Calculations on Re_Ni in hcp Ni (site fraction 1/36) with DFT-r2SCAN (remark: doubtful) yield a net spin magnetic moment per cell of 22.57 μ_B.
Calculations on a (100) film of AgCu7 (about 7 Å thick, with Ti for the outermost Ag) with DFT-PBEsol yield a calculated band gap of 0.00 eV.
With MACE-MPA-0 (machine-learned potential), we obtain for Bᵢ⁰ in Au2 Mn1 Nb1 in P4/mmm (supercell size: 32 atoms, reference: pure elements) an E_f of 0.71 eV.
With DFT-PBEsol, we obtain for Hf_Rh⁰ in Hf2 Rh1 Zr1 in P4/mmm (32-atom supercell) a N(E) within ~0.4 eV of EF of 1.036 states/eV per atom.
Calculations on Y6Ge2As3Se in P-1 with DFT-PBEsol yield a N(E) within ~0.4 eV of EF of 0.363 states/eV per atom.
Calculations on Ba1 Co2 Rh2 Sn4 Sr1 in Imma with PET-OMat-S (machine-learned potential) yield a volume per atom of 22.3 Å³ per atom.
Calculations on the (110) surface plane of Ag2 Cu3 Pt1 in Pmmm (slab thickness = 4.4 Å) with DFT-r2SCAN (remark: doubtful) yield a work function Φ of 4.90 eV.
Calculations on Co1 Mn2 Ni12 in C2/m with DFT-r2SCAN yield a volume per atom of 11.0 Å³ per atom.
With DFT-r2SCAN, we obtain for Ta5 W1 in P4/mmm an a-axis length of 3.268 Å, a length of lattice vector c of 9.903 Å, a D_calc of 17.09 g/cm^3, a ⟨dNN⟩ of 2.820 Å and a minimum atomic pair distance r_min of 2.795 Å.
With DFT-PBEsol, we obtain for Hf4AuC2P in P-6m2 a bulk modulus K of 183 GPa.
Calculations on Sn_Zr⁰ in Hf1 N1 Sn1 Zr1 in P6̄m2 (32-atom supercell) with r2SCAN+rVV10+SOC yield a N(E) within ~0.4 eV of EF of 0.414 states/eV per atom.
With DFT-HSE06, we obtain for a neutral Bi vacancy in Bi2InSe4Cl in C2/m (24-atom cell) a calculated electronic gap between occupied and empty levels of 0.000 eV.
With vdW-DF-cx, we obtain for V_Al⁰ (next to 8 Al and 2 Rh) in Al11 La1 Rh1 in P1̄ (26-atom supercell) a N(E) within ~0.4 eV of EF of 0.401 states/eV per atom.
With MACE-MPA-0 (machine-learned potential), we obtain for Co1 Sb1 Te1 in P2₁/c an E_f of -0.24 eV atom⁻¹.
With DFT-HSE06, we obtain for a two-dimensional (2D) nanosheet of Hf3 S4 Se4 Ti1 an ionization energy of 6.28 eV.
Calculations on V_Ta⁰ in Cu1 Ge1 Ta1 in Pnma (supercell size: 24 atoms, reference: pure elements) with PET-MAD-S 1.6 (machine-learned potential) yield an E_f of 1.26 eV.
With DFT-HSE06, we obtain for La2Au3Zn4Ga in P-4m2 a N(E) within ~0.4 eV of EF of 0.514 states/eV per atom.
Calculations on V_Ga⁰ (site 1 of 2) in Ga1 In1 N3 Sc1 in P3m1 (supercell size: 36 atoms, reference: pure elements) with SevenNet-0+D3(BJ) (machine-learned potential) yield an E_f of 6.96 eV.
Calculations on BiSb3SeTe5 in Imm2 with DFT-r2SCAN yield a N(E) within ~0.4 eV of EF of 0.556 states/eV per atom.
Calculations on Cl_O in K2 O3 S1 in P3̄m1 (site fraction 1/18) with SevenNet-0 (machine-learned potential) yield an energy of substitution of 1.43 eV.
Calculations on Ca_W in Rh3 W1 in P6₃/mmc (site fraction 1/6) with DFT-r2SCAN yield an a-axis length of 5.480 Å, a length of lattice vector c of 4.390 Å, a mean dopant-site bond length (CN = 12) of 2.789 Å and a change in cell volume per atom of 1.657 %.
Calculations on K_Ba in Ba1 Sb2 Zn2 in Pnma (dopant: K, 12.5%) with DFT-r2SCAN yield an a-axis length of 10.64 Å, a lattice parameter b of 4.507 Å, a length of lattice vector c of 11.62 Å, a mean dopant-site bond length (CN = 16) of 3.772 Å and a change in cell volume per atom of -0.343 %.
With DFT-r2SCAN, we obtain for the (100) surface of RbAuSe in Cmcm (10.1 Å film) an electron affinity of 2.19 eV.
With optB88-vdW, we obtain for Pt substituting for Rh (11-fold site) in ScRh6P4 in P-6 (1 in 18) a N(E) within ~0.4 eV of EF of 0.454 states/eV per atom.